DFT results

Re_Mo in free-standing monolayer 2H-MoSe2 | rev-vdW-DF2 (remark: such values missed their lab check) | (+1/0) level relative to the valence band maximum: 1.01 eV | (+1/0) level's depth below the conduction band minimum: 0.48 eV | vacuum-referenced (+1/0) charge transition level: -4.52 eV | (0/-1) level relative to the valence band maximum: 1.64 eV | (0/-1) level's depth below the conduction band minimum: -0.14 eV | vacuum-referenced (0/-1) charge transition level: -3.90 eV
inward diffusion of O at the Ru/Si-terminated CsCl-type RuSi(110) surface, the most weakly bound atom of an adsorbed layer of 5.5 O atoms/nm² (4 per cell), with the others left on the surface, from its most stable site on the surface to that 2.15 to 4.3 Å deep | rev-vdW-DF2 + harmonic transition-state theory (remark: not checked against measurements; the layer reconstructs the surface, and other reconstructions may be lower) | log₁₀(k/s⁻¹) at 200 °C: -26.3 | log₁₀(k/s⁻¹) at 300 °C: -19.5 | log₁₀(k/s⁻¹) at 400 °C: -14.6
initially clean Cu(100) after adsorption of 7.9 O atoms per nm², removal of one surface atom as Cu(g), 1.01 nm² slab cell | rev-vdW-DF2//r2SCAN+rVV10 (remark: not checked against measurements; an upper bound) | E_removal (easiest site found, any ligands from the surface): 3.46 eV
2H-WS2 (P63/mmc, no. 194), Li-on-W substitution | r2SCAN+rVV10 (remark: the spin is unsure) | unpaired electron count at charge 0: 1 | m_loc(Li), q = 0, PAW-sphere projection: 0.00 Bohr magnetons
process H2O + SiH3(GeH3) → H2 + GeH2(OH)(SiH3) in the aqueous phase, purely implicit solvation in pure water, undissociated molecules at 1 M | ωB97M-V/C-PCM//B3LYP-D4 (remark: checked against only a few measurements) | reaction Gibbs energy ΔrG at 25 °C: 3.0 kJ mol⁻¹
a-HfO2 (6.7 OH/nm²), reaction Ru(cymene)(chd) → Ru(cymene)* + chd (Ru(cymene)(chd) = (1,3-cyclohexadiene)(p-cymene)ruthenium), in-plane cell area 1.19 nm² | HSE06-D3(BJ)//r2SCAN+rVV10 (remark: r2SCAN+rVV10 missed its lab check on barriers; a lower path may exist; crowded by its periodic images; one patch of a glass that a learned potential made) | Ea from the adsorbed state: 3.37 eV | ΔE‡ relative to the separated reactants: 1.60 eV
bare Mo(110), dicarbonyl(methylcyclopentadienyl)(nitrosyl)molybdenum adsorbed on a full inhibitor layer of acetic acid (bound by AcOH → C2H3O* + O* + ½ H2; 3.9 per nm²), less one molecule per cell,, 1.54 nm² cell | rev-vdW-DF2//r2SCAN+rVV10 (remark: not checked against measurements) | ΔE_ads for the molecularly adsorbed state (negative = stable): -2.19 eV
tetragonal (P42/nmc) HfO2 with Al on 3.12% of the cation sites and Nb on 3.12% of the cation sites, stress-free, one quasi-random Hf30AlNbO64 cell | LDA (remark: not checked against measurements) | shortest cell edge in the pseudocubic setting: 4.994 Å | intermediate-length cell edge in the pseudocubic setting: 4.997 Å | longest pseudocubic lattice constant: 5.105 Å
rutile MgF2, B-on-Mg substitution, chemical potentials referenced to the elemental phases | rev-vdW-DF2 with HSE06 band edges (remark: not checked against measurements) | defect formation enthalpy with the Fermi energy at midgap: 5.12 eV | preferred defect charge q with the electron chemical potential at mid-gap: 1 e
gaseous di-sec-butylamine (HNsBu2), N atom (bonded to H and 2 C), isolated molecule | HSE06 ΔSCF on r2SCAN+rVV10 geometries | binding energy Eb of the nitrogen 1s level with respect to the vacuum level on a scale anchored to one measured peak: 404.00 eV | N 1s core-level shift with respect to N bound to 3 H atoms in gaseous NH3: -1.52 eV
Al(CH3)I2(a) → AlI2(a) + CH3(a) at the Al-terminated Al3Ti(110) surface | RPBE//rev-vdW-DF2 | intrinsic activation energy of the surface step, from the adsorbed reactant: 0.34 eV | ETS relative to the gas-phase reactant: -0.70 eV
Al(iBu)3 adsorbed on hydroxylated α-Al2O3(0001), with 15.3 bridging OH per nm², adsorbed without dissociation, 0.73/nm² | r2SCAN+rVV10 | surface deformation energy: 0.43 eV | E(adsorbate in adsorbed geometry) − E(relaxed free adsorbate): 0.93 eV | ΔE_int of the deformed adsorbate and slab: -3.18 eV | non-local van der Waals contribution to the adsorption energy: -0.81 eV
amorphous multicomponent oxide with In, Ga and Zn cations in a mole ratio of 5:1:6, O atom (bonded to 2 In and 2 Zn; 2.91 Å from the defect) at an O vacancy holding two H (charge 0; as two H on metals; the missing O was bonded to 1 In and 3 Zn; nearest metals Zn at 1.9 Å, Zn at 1.9 Å, In at 2.1 Å, Zn at 2.2 Å and In at 3.6 Å) | LAK on r2SCAN geometries (remark: such values missed their lab check; a learned potential made the glass) | nuclear quadrupole coupling constant C_Q of ¹⁷O: 1.71 MHz
the gas-phase dissociation Ni(O2CH) → Ni + O2CH | ωB97M-V//ωB97X-D3(BJ) (remark: not checked against measurements) | 0 K bond dissociation energy: 4.21 eV
Al-doped rutile TiO2 with 2 Al replacing Ti and 1 O vacancy per 16 formula units, most stable structure found, C2 symmetry, (110) film epitaxially constrained to MoO2, axes referred to ideal rutile with a ≤ b | PBEsol on r2SCAN+rVV10 geometries (remark: not checked against measurements; the rutile cell can't hold a distortion that may lower it; for one orientation of the dopants) | site-averaged aa component of the O Born effective charge tensor: -2.53 e | average Born effective charge of O along the b axis: -2.53 e | ⟨Z*cc⟩ of O: -3.41 e
CH3NCH2* → CH3NCH* + H* on the Si-terminated NiSi2(111) surface | RPBE//rev-vdW-DF2 | intrinsic activation energy of the surface step, from the adsorbed reactant: 0.88 eV | ETS relative to the gas-phase reactant: 0.29 eV
HfF4(100), ligand transfer F* + SiCl(CH3)3 → Cl* + SiF(CH3)3, which hands Cl to a top Hf atom (originally bonded to 6 F), 1.52 nm² cell | RPBE//r2SCAN+rVV10 (remark: not checked against measurements) | binding energy of the reactant on the surface before reaction (negative if bound): 0.21 eV | ΔE_rxn (separated reactants → separated products): 0.01 eV | final-state energy before desorption, relative to the separated reactants: 0.17 eV | product desorption energy: -0.15 eV
NH2NH* → NHNH* + H* on Ru(10-15) | harmonic transition-state theory on RPBE//rev-vdW-DF2 | log10 of the forward rate constant in s⁻¹ at 200 °C: 4.5 | log10 of the forward rate constant in s⁻¹ at 300 °C: 6.0 | log10 of the forward rate constant in s⁻¹ at 400 °C: 7.1 | 300 °C reverse rate constant per site at unit coverages, log10(k/s⁻¹): 2.0
C54 TiSi2(001) under a thin melt-quenched SiOCH layer, layer of 53 atoms per nm², mean of 2 samples, 157 Å² surface cell, with a the shortest axis and c the longest | PBEsol + Boltzmann transport (remark: the same calculation in r2SCAN missed its lab check on pure metals; a learned potential made the layer; the bare face reconstructs in this cell) | 1 - p (0 for a specular surface): 0.792 | surface-scattering contribution to the resistivity–thickness product per surface, thick-film limit, averaged over current directions: 13.07 μΩ cm nm | (ρ − ρ_bulk)·d per surface of a thick film, current parallel to [100]: 14.42 μΩ cm nm | (ρ − ρ_bulk)·d per surface of a thick film, current parallel to [010]: 11.70 μΩ cm nm
gamma′-AlCu3, r2SCAN-relaxed structure, a < c < b | PBEsol | areal ballistic conductance for transport normal to the (001) plane: 0.946 ×10¹⁵ S/m² | areal ballistic conductance for transport normal to the (100) plane: 1.06 ×10¹⁵ S/m² | areal ballistic conductance for transport normal to the (010) plane: 0.956 ×10¹⁵ S/m² | areal ballistic conductance for transport normal to the (110) plane: 1.01 ×10¹⁵ S/m² | areal ballistic conductance for transport normal to the (101) plane: 1.02 ×10¹⁵ S/m² | areal ballistic conductance for transport normal to the (011) plane: 0.975 ×10¹⁵ S/m²
the gas-phase reaction BH2(NEtMe) → BH(NEtMe) + H | PBE0-D3(BJ) | B-L bond length in the reactant (L = leaving ligand, bound through H): 1.197 Å | total WMBO to the leaving ligand: 0.98 | relaxed force constant of the dissociating bond: 368 N/m | q_Bader(LG), reactant (LG = leaving group): -0.64 e | electronic dissociation energy to unrelaxed fragments: 451 kJ mol⁻¹
gas-phase DEA reaction RuCl4 + e⁻ → RuCl3⁻ + Cl | PBE0-D3(BJ)//ωB97X-D3(BJ) (remark: not checked against measurements; a ground state's spin is unsure) | 0 K thermochemical threshold energy: -1.15 eV
vacancy-compensated antipolar Pbca-ZrO2 (12.5 cation% La, 6.25 cation% Ti, 3.12% of O sites vacant), fully relaxed, single Zr26La4Ti2O62 SQS | r2SCAN+rVV10 | average QTAIM atomic charge of La: 2.15 e | average QTAIM atomic charge of Zr: 2.68 e | average QTAIM atomic charge of Ti: 2.31 e | average QTAIM atomic charge of O: -1.34 e
wurtzite GaN with Zn on 4.17% of the cation sites and Si on 4.17% of the cation sites, stress-free, one quasi-random Ga44Zn2Si2N48 cell | r2SCAN (remark: not checked against measurements) | a-axis lattice constant: 3.176 Å | c-axis lattice parameter: 5.175 Å
orthorhombic In2PdSr (Cmcm, no. 63), r2SCAN-relaxed structure, a < c < b | r2SCAN + Boltzmann transport with a constant relaxation time (remark: this method missed its lab check on Hall coefficients for a constant mean free path) | ordinary RH at 295 K (H ∥ a, low-field limit, negative if electron-like): -0.183 ×10⁻¹⁰ m³/C | weak-field ordinary Hall coefficient at 295 K with the magnetic field along the b axis: 6.33 ×10⁻¹⁰ m³/C | ordinary Hall coefficient R0 in the low-field limit (T = 295 K, H ∥ c, negative for electrons): 2.39 ×10⁻¹⁰ m³/C | ordinary Hall effect (OHE) coefficient averaged over orientations at 295 K (weak field, negative for electrons): 2.85 ×10⁻¹⁰ m³/C
single gas-phase pair of neutral Pd and Ir atoms, lowest-energy electronic solution found, vs. two non-interacting atoms | scalar-relativistic LDA (remark: not checked against measurements; lacks spin-orbit coupling, which matters here) | E_int at R = 1.1 Å: 152.5 eV | E_int at R = 1.2 Å: 94.02 eV | E_int at R = 1.3 Å: 57.60 eV | E_int at R = 1.4 Å: 34.26 eV | E_int at R = 1.5 Å: 19.50 eV | E_int at R = 1.6 Å: 10.22 eV
gaseous WOF4(AsH3), name: (arsine)tetrafluorooxotungsten | PBE0-D3(BJ)//ωB97X-D3(BJ) (remark: not checked against measurements) | vertical ionization energy: 11.16 eV | adiabatic ionization potential: 9.68 eV | EA_v: 1.44 eV | AEA: 2.02 eV | vertical detachment energy (VDE) of the anion: 2.67 eV
aqueous cleavage of the Hf-O bond of Hf(OH)3-OAl(OH)2(H2O) (a cluster model of doped or mixed HfO2) by HF with H3O⁺, with 3 extra waters treated explicitly, 1 mol L⁻¹ preassembled etchant, metal first coordinates the incoming group | r2SCAN-D4/SMD//B3LYP-D4 (remark: this method missed its lab check; includes the metal's uptake of water; the metal may hold too few waters; forms with a further bridge, which can be much lower, were left out) | ΔG(separated reactants → reactant complex) at 25 °C: -103.2 kJ mol⁻¹ | ΔG_TS1 relative to the sum of the isolated reactants (Hf–F bond making, T = 25 °C): -61.4 kJ mol⁻¹ | free energy at 25 °C of the intermediate with the bond unbroken and a new non-aqua ligand on the metal centre, relative to the isolated reactants: -139.1 kJ mol⁻¹ | relative free energy of TS2 at 25 °C (Hf-O cleavage, separated reactants taken as zero): -106.4 kJ mol⁻¹ | ΔG of the product complex vs. separated reactants (25 °C): -136.1 kJ mol⁻¹
bixbyite In2O3 (Ia-3), Cu on In's site, charge 0, spin 1, on the In site with 6 O at a mean 2.18 Å, about S6 symmetry, nucleus: In with 6 O at 2.13 to 2.22 Å, 3.3 Å from the atom with the most spin, mean of 6 alike | r2SCAN on HSE06 geometries (remark: the isotropic part lacks core polarization) | Fermi contact hyperfine parameter a of ¹¹⁵In: -33.6 MHz | axial hyperfine parameter b for indium-115 (with A∥ = a + 2b): 0.21 MHz
interstitial Na in amorphous Ta4N5, atom relaxed after insertion at the largest voids, unweighted mean over sites | PBEsol on r2SCAN geometries (remark: not checked against measurements; a learned potential made the glass; the glass settled further at some sites) | solution energy with bulk sodium as the reference state: 0.03 eV
HfCo6Ge6 (P6/mmm), r2SCAN structure | PBEsol | ⟨vF⟩: 3.65 ×10⁵ m/s
transfer of one F atom from adsorbed Al(N(CH3)2)F2 to the Al-terminated γ-TiAl(110) surface to leave adsorbed Al(N(CH3)2)F | RPBE//rev-vdW-DF2 (remark: this method puts whole depositions too far uphill) | surface reaction energy ΔE, each adsorbate in its own cell: 0.51 eV